amorphous Si0.66N0.34 (3.3 g/cm3) was studied in r2SCAN+rVV10 (remark: a learned potential made the glass; the glass is under strong stress), where its constant-volume specific heat (harmonic approximation, 500 K) equals 0.888 J/g·K and its constant-volume specific heat (harmonic approximation, 600 K) equals 0.935 J/g·K.

amorphous Ge0.54Si0.26Ti0.2O2 was studied in r2SCAN+rVV10 (remark: a learned potential made the glass), where its constant-volume specific heat (harmonic approximation, 100 K) equals 0.238 J/g·K, its constant-volume specific heat (harmonic approximation, 150 K) equals 0.351 J/g·K, its constant-volume specific heat (harmonic approximation, 200 K) equals 0.442 J/g·K, its constant-volume specific heat (harmonic approximation, 250 K) equals 0.515 J/g·K, its constant-volume specific heat (harmonic approximation, 300 K) equals 0.573 J/g·K and its constant-volume specific heat (harmonic approximation, 400 K) equals 0.657 J/g·K.

Within DFT-r2SCAN, amorphous Ti0.58Ca0.24La0.12W0.06 (remark: a learned potential made the glass; the alloy has partly unmixed) is found to have a constant-volume specific heat (harmonic approximation, 100 K) of 0.263 J/g·K, a constant-volume specific heat (harmonic approximation, 150 K) of 0.318 J/g·K, a constant-volume specific heat (harmonic approximation, 200 K) of 0.343 J/g·K, a constant-volume specific heat (harmonic approximation, 250 K) of 0.356 J/g·K, a constant-volume specific heat (harmonic approximation, 300 K) of 0.364 J/g·K and a constant-volume specific heat (harmonic approximation, 400 K) of 0.372 J/g·K.

amorphous Ge0.41Te0.59 was studied in r2SCAN+rVV10 (remark: a learned potential made the glass), where its constant-volume specific heat (harmonic approximation, 500 K) equals 0.235 J/g·K and its constant-volume specific heat (harmonic approximation, 600 K) equals 0.236 J/g·K.

Within r2SCAN+rVV10, amorphous Zr0.33Hf0.27Y0.21Ti0.19O1.895 (remark: a learned potential made the glass) is found to have a constant-volume specific heat (harmonic approximation, 100 K) of 0.158 J/g·K, a constant-volume specific heat (harmonic approximation, 150 K) of 0.246 J/g·K, a constant-volume specific heat (harmonic approximation, 200 K) of 0.315 J/g·K, a constant-volume specific heat (harmonic approximation, 250 K) of 0.365 J/g·K, a constant-volume specific heat (harmonic approximation, 300 K) of 0.401 J/g·K and a constant-volume specific heat (harmonic approximation, 400 K) of 0.447 J/g·K.

Within r2SCAN+rVV10, amorphous Te0.9As0.1 (remark: a learned potential made the glass) is found to have a constant-volume specific heat (harmonic approximation, 500 K) of 0.202 J/g·K and a constant-volume specific heat (harmonic approximation, 600 K) of 0.203 J/g·K.

Within r2SCAN+rVV10, amorphous Ti62Ge27Zr11 oxide (remark: a learned potential made the glass) is found to have a constant-volume specific heat (harmonic approximation, 100 K) of 0.218 J/g·K, a constant-volume specific heat (harmonic approximation, 150 K) of 0.348 J/g·K, a constant-volume specific heat (harmonic approximation, 200 K) of 0.452 J/g·K, a constant-volume specific heat (harmonic approximation, 250 K) of 0.531 J/g·K, a constant-volume specific heat (harmonic approximation, 300 K) of 0.590 J/g·K and a constant-volume specific heat (harmonic approximation, 400 K) of 0.669 J/g·K.

amorphous Ge0.06As0.39Te0.55 was studied in r2SCAN+rVV10 (remark: a learned potential made the glass), where its constant-volume specific heat (harmonic approximation, 100 K) equals 0.186 J/g·K, its constant-volume specific heat (harmonic approximation, 150 K) equals 0.211 J/g·K, its constant-volume specific heat (harmonic approximation, 200 K) equals 0.223 J/g·K, its constant-volume specific heat (harmonic approximation, 250 K) equals 0.229 J/g·K, its constant-volume specific heat (harmonic approximation, 300 K) equals 0.232 J/g·K and its constant-volume specific heat (harmonic approximation, 400 K) equals 0.236 J/g·K.

amorphous Si69Ca31 oxide was studied in r2SCAN+rVV10 (remark: a learned potential made the glass), where its constant-volume specific heat (harmonic approximation, 500 K) equals 0.928 J/g·K and its constant-volume specific heat (harmonic approximation, 600 K) equals 0.980 J/g·K.

Within r2SCAN+rVV10, amorphous In55Zn26W19 oxide (remark: a learned potential made the glass) is found to have a constant-volume specific heat (harmonic approximation, 500 K) of 0.421 J/g·K and a constant-volume specific heat (harmonic approximation, 600 K) of 0.434 J/g·K.

amorphous Ge47Si13Sb9Te31 was studied in r2SCAN+rVV10 (remark: a learned potential made the glass), where its constant-volume specific heat (harmonic approximation, 500 K) equals 0.276 J/g·K and its constant-volume specific heat (harmonic approximation, 600 K) equals 0.278 J/g·K.

Within DFT-r2SCAN, amorphous Zr0.67Cu0.28Al0.05 (remark: a learned potential made the glass) is found to have a constant-volume specific heat (harmonic approximation, 100 K) of 0.219 J/g·K, a constant-volume specific heat (harmonic approximation, 150 K) of 0.262 J/g·K, a constant-volume specific heat (harmonic approximation, 200 K) of 0.281 J/g·K, a constant-volume specific heat (harmonic approximation, 250 K) of 0.291 J/g·K, a constant-volume specific heat (harmonic approximation, 300 K) of 0.297 J/g·K and a constant-volume specific heat (harmonic approximation, 400 K) of 0.303 J/g·K.

amorphous Hf0.64Ti0.36O2 was studied in r2SCAN+rVV10 (remark: a learned potential made the glass), where its constant-volume specific heat (harmonic approximation, 100 K) equals 0.133 J/g·K, its constant-volume specific heat (harmonic approximation, 150 K) equals 0.206 J/g·K, its constant-volume specific heat (harmonic approximation, 200 K) equals 0.264 J/g·K, its constant-volume specific heat (harmonic approximation, 250 K) equals 0.308 J/g·K, its constant-volume specific heat (harmonic approximation, 300 K) equals 0.340 J/g·K and its constant-volume specific heat (harmonic approximation, 400 K) equals 0.382 J/g·K.

amorphous Ge0.28Te0.22Se0.07S0.43 was studied in r2SCAN+rVV10 (remark: a learned potential made the glass), where its constant-volume specific heat (harmonic approximation, 100 K) equals 0.219 J/g·K, its constant-volume specific heat (harmonic approximation, 150 K) equals 0.273 J/g·K, its constant-volume specific heat (harmonic approximation, 200 K) equals 0.305 J/g·K, its constant-volume specific heat (harmonic approximation, 250 K) equals 0.324 J/g·K, its constant-volume specific heat (harmonic approximation, 300 K) equals 0.336 J/g·K and its constant-volume specific heat (harmonic approximation, 400 K) equals 0.349 J/g·K.

Within r2SCAN+rVV10, amorphous SiAlBSrOxNy (Si:Al:B:Sr = 58:15:14:13, O:N = 50:50) (remark: a learned potential made the glass) is found to have a constant-volume specific heat (harmonic approximation, 500 K) of 0.865 J/g·K and a constant-volume specific heat (harmonic approximation, 600 K) of 0.922 J/g·K.

amorphous Ge0.33Te0.29Se0.07S0.31 was studied in r2SCAN+rVV10 (remark: a learned potential made the glass), where its constant-volume specific heat (harmonic approximation, 100 K) equals 0.209 J/g·K, its constant-volume specific heat (harmonic approximation, 150 K) equals 0.254 J/g·K, its constant-volume specific heat (harmonic approximation, 200 K) equals 0.279 J/g·K, its constant-volume specific heat (harmonic approximation, 250 K) equals 0.294 J/g·K, its constant-volume specific heat (harmonic approximation, 300 K) equals 0.303 J/g·K and its constant-volume specific heat (harmonic approximation, 400 K) equals 0.312 J/g·K.

amorphous In57Ga43 oxide was studied in r2SCAN+rVV10 (remark: a learned potential made the glass), where its constant-volume specific heat (harmonic approximation, 100 K) equals 0.178 J/g·K, its constant-volume specific heat (harmonic approximation, 150 K) equals 0.260 J/g·K, its constant-volume specific heat (harmonic approximation, 200 K) equals 0.323 J/g·K, its constant-volume specific heat (harmonic approximation, 250 K) equals 0.369 J/g·K, its constant-volume specific heat (harmonic approximation, 300 K) equals 0.403 J/g·K and its constant-volume specific heat (harmonic approximation, 400 K) equals 0.446 J/g·K.

amorphous Zr0.39Hf0.35Ti0.17La0.09O1.955 was studied in r2SCAN+rVV10 (remark: a learned potential made the glass), where its constant-volume specific heat (harmonic approximation, 100 K) equals 0.150 J/g·K, its constant-volume specific heat (harmonic approximation, 150 K) equals 0.230 J/g·K, its constant-volume specific heat (harmonic approximation, 200 K) equals 0.293 J/g·K, its constant-volume specific heat (harmonic approximation, 250 K) equals 0.339 J/g·K, its constant-volume specific heat (harmonic approximation, 300 K) equals 0.373 J/g·K and its constant-volume specific heat (harmonic approximation, 400 K) equals 0.415 J/g·K.

amorphous Zr0.65Ti0.35O2 was studied in r2SCAN+rVV10 (remark: a learned potential made the glass), where its constant-volume specific heat (harmonic approximation, 500 K) equals 0.615 J/g·K and its constant-volume specific heat (harmonic approximation, 600 K) equals 0.636 J/g·K.

Within r2SCAN+rVV10, amorphous Al0.67Si0.18Bi0.15O1.59 (remark: a learned potential made the glass) is found to have a constant-volume specific heat (harmonic approximation, 500 K) of 0.676 J/g·K and a constant-volume specific heat (harmonic approximation, 600 K) of 0.711 J/g·K.

Within r2SCAN+rVV10, amorphous Sn0.06Ge0.21Te0.38Se0.35 (remark: a learned potential made the glass) is found to have a constant-volume specific heat (harmonic approximation, 100 K) of 0.189 J/g·K, a constant-volume specific heat (harmonic approximation, 150 K) of 0.218 J/g·K, a constant-volume specific heat (harmonic approximation, 200 K) of 0.232 J/g·K, a constant-volume specific heat (harmonic approximation, 250 K) of 0.239 J/g·K, a constant-volume specific heat (harmonic approximation, 300 K) of 0.243 J/g·K and a constant-volume specific heat (harmonic approximation, 400 K) of 0.247 J/g·K.

amorphous Hf80Fe20 was studied in DFT-r2SCAN (remark: a learned potential made the glass), where its constant-volume specific heat (harmonic approximation, 100 K) equals 0.127 J/g·K, its constant-volume specific heat (harmonic approximation, 150 K) equals 0.144 J/g·K, its constant-volume specific heat (harmonic approximation, 200 K) equals 0.152 J/g·K, its constant-volume specific heat (harmonic approximation, 250 K) equals 0.155 J/g·K, its constant-volume specific heat (harmonic approximation, 300 K) equals 0.157 J/g·K and its constant-volume specific heat (harmonic approximation, 400 K) equals 0.159 J/g·K.

Within DFT-r2SCAN, amorphous Fe0.83B0.12P0.05 (remark: a learned potential made the glass) is found to have a constant-volume specific heat (harmonic approximation, 500 K) of 0.484 J/g·K and a constant-volume specific heat (harmonic approximation, 600 K) of 0.491 J/g·K.

amorphous As17Ge15Sb5Te63 was studied in r2SCAN+rVV10 (remark: a learned potential made the glass), where its constant-volume specific heat (harmonic approximation, 500 K) equals 0.224 J/g·K and its constant-volume specific heat (harmonic approximation, 600 K) equals 0.225 J/g·K.

amorphous Ti0.53Al0.47O1.765 was studied in r2SCAN+rVV10 (remark: a learned potential made the glass), where its constant-volume specific heat (harmonic approximation, 500 K) equals 0.891 J/g·K and its constant-volume specific heat (harmonic approximation, 600 K) equals 0.932 J/g·K.

amorphous Ti0.51Al0.31Nb0.18O1.935 was studied in r2SCAN+rVV10 (remark: a learned potential made the glass), where its constant-volume specific heat (harmonic approximation, 100 K) equals 0.219 J/g·K, its constant-volume specific heat (harmonic approximation, 150 K) equals 0.362 J/g·K, its constant-volume specific heat (harmonic approximation, 200 K) equals 0.480 J/g·K, its constant-volume specific heat (harmonic approximation, 250 K) equals 0.571 J/g·K, its constant-volume specific heat (harmonic approximation, 300 K) equals 0.640 J/g·K and its constant-volume specific heat (harmonic approximation, 400 K) equals 0.732 J/g·K.

Within DFT-r2SCAN, amorphous Mo0.61Ti0.26Al0.13 (remark: a learned potential made the glass; some cells are partly ordered) is found to have a constant-volume specific heat (harmonic approximation, 500 K) of 0.326 J/g·K and a constant-volume specific heat (harmonic approximation, 600 K) of 0.328 J/g·K.

amorphous Ti0.85Bi0.15O1.925 was studied in r2SCAN+rVV10 (remark: a learned potential made the glass), where its constant-volume specific heat (harmonic approximation, 500 K) equals 0.632 J/g·K and its constant-volume specific heat (harmonic approximation, 600 K) equals 0.655 J/g·K.

Within r2SCAN+rVV10, amorphous Ge0.13As0.31Se0.56 (remark: a learned potential made the glass) is found to have a constant-volume specific heat (harmonic approximation, 500 K) of 0.318 J/g·K and a constant-volume specific heat (harmonic approximation, 600 K) of 0.320 J/g·K.

amorphous Ga0.17Ge0.26As0.26Se0.31 was studied in r2SCAN+rVV10 (remark: a learned potential made the glass), where its constant-volume specific heat (harmonic approximation, 500 K) equals 0.327 J/g·K and its constant-volume specific heat (harmonic approximation, 600 K) equals 0.329 J/g·K.

Within r2SCAN+rVV10, amorphous Ti0.51Al0.31Zr0.18O1.845 (remark: a learned potential made the glass) is found to have a constant-volume specific heat (harmonic approximation, 100 K) of 0.212 J/g·K, a constant-volume specific heat (harmonic approximation, 150 K) of 0.356 J/g·K, a constant-volume specific heat (harmonic approximation, 200 K) of 0.475 J/g·K, a constant-volume specific heat (harmonic approximation, 250 K) of 0.567 J/g·K, a constant-volume specific heat (harmonic approximation, 300 K) of 0.636 J/g·K and a constant-volume specific heat (harmonic approximation, 400 K) of 0.727 J/g·K.

Within r2SCAN+rVV10, amorphous Zr50Bi40Ti10 oxide (remark: a learned potential made the glass) is found to have a constant-volume specific heat (harmonic approximation, 100 K) of 0.153 J/g·K, a constant-volume specific heat (harmonic approximation, 150 K) of 0.223 J/g·K, a constant-volume specific heat (harmonic approximation, 200 K) of 0.275 J/g·K, a constant-volume specific heat (harmonic approximation, 250 K) of 0.313 J/g·K, a constant-volume specific heat (harmonic approximation, 300 K) of 0.340 J/g·K and a constant-volume specific heat (harmonic approximation, 400 K) of 0.373 J/g·K.